Calculated properties

* V3Si on top of InAs(001): r2SCAN with HSE06 band edges (remark: this method failed a lab check: a barrier's change between two contacts on one III–V crystal; this method failed a lab check: a barrier's change between two nitrides or other such compounds on Si or Ge) φBn -0.261 eV, φBp 0.510 eV
* TiW(110) [bcc (110)] on a ZnF2(100) substrate: r2SCAN+rVV10 with HSE06 band edges (remark: this method failed a lab check: a barrier's change between two metals on one substrate) φBn 1.26 eV, φBp 4.89 eV
* Zr(0001) bonded to Zr-terminated SrZrO3(010): r2SCAN+rVV10 with HSE06 band edges φBn 1.03 eV
* Ba2Nb5O9(001) on a Cs2O(0001) substrate: r2SCAN+rVV10 with HSE06 band edges (remark: this method failed a lab check: a barrier's change between two metals on one substrate) φBn 1.65 eV, φBp 0.613 eV
* FeCo(110) on a SnF4(001) substrate: r2SCAN+rVV10 with HSE06 band edges (remark: this method failed a lab check: a barrier's change between two metals on one substrate) φBn 0.475 eV, φBp 5.07 eV
* Ba2Nb5O9(001) on a LiO(10-10) substrate: r2SCAN+rVV10 with HSE06 band edges (remark: this method failed a lab check: a barrier's change between two metals on one substrate) φBn 3.25 eV, φBp 1.11 eV
* Au(110) on a Ge3N4(10-10) substrate: r2SCAN+rVV10 with HSE06 band edges (remark: this method failed a lab check: a barrier's change between two metals on one substrate) φBn 2.66 eV, φBp 1.16 eV
* HfH2(112) on a cubic ZnS(110) substrate, fit 2: r2SCAN+rVV10 with HSE06 band edges (remark: this method failed a lab check: a barrier's change between two metals on one substrate) φBn 1.39 eV, φBp 2.01 eV
* NbAs2(001) on an AlGaN2(110) [wurtzite (10-10)] substrate, fit 3: r2SCAN+rVV10 with HSE06 band edges (remark: this method failed a lab check: a barrier's change between two metals on one substrate) φBn 1.76 eV, φBp 2.63 eV
* ScPd3(111) on an AlGaN2(100) [wurtzite (11-20)] substrate: r2SCAN+rVV10 with HSE06 band edges (remark: this method failed a lab check: a barrier's change between two metals on one substrate) φBn 2.07 eV, φBp 2.32 eV
* P-6m2 WN(10-10) on I-42m Cu2HgSiTe4(001): r2SCAN+rVV10 with HSE06 band edges (remark: this method failed a lab check: a barrier's change between two metals on one substrate) φBn 0.595 eV, φBp 0.0981 eV
* Rh(001) bonded to CaO(001): r2SCAN+rVV10 with HSE06 band edges φBn 2.72 eV
* CoGe2(110) on a CuAlSe2(101) substrate: r2SCAN+rVV10 with HSE06 band edges (remark: this method failed a lab check: a barrier's change between two metals on one substrate) φBn 1.16 eV, φBp 1.15 eV
* LaZn5(0001) on a Ge(100) substrate, fit 4: r2SCAN+rVV10 with HSE06 band edges (remark: this method failed a lab check: a barrier's change between two metals on one substrate) φBn 0.620 eV, φBp 0.0506 eV
* C49-TiSi2 on top of InGaAs2(110): r2SCAN with HSE06 band edges (remark: this method failed a lab check: a barrier's change between two contacts on one III–V crystal; this method failed a lab check: a barrier's change between two nitrides or other such compounds on Si or Ge) φBn 0.160 eV, φBp 0.359 eV
* ScSe(100) on a Rb2S(111) substrate: r2SCAN+rVV10 with HSE06 band edges (remark: this method failed a lab check: a barrier's change between two metals on one substrate) φBn 1.81 eV, φBp 1.15 eV